Calculated properties

r2SCAN with semicore states gives an O atom (bonded to 3 Ga at 1.83 to 2.11 Å) in a-Ga-Zn-O (cation ratio Ga:Zn = 1:1) (defect-free, quenched sample 7) (remark: such values missed their lab check; a learned potential made the glass) a C_Q(¹⁷O) of 5.24 MHz.